| crystal | space group | theory | calculated HOMO-LUMO gap [eV] | maximum atom-resolved spin moment [Bohr magnetons] |
|---|---|---|---|---|
| Ba3NiO4 | R-3c | DFT-HSE06 | 3.534 | 1.516 |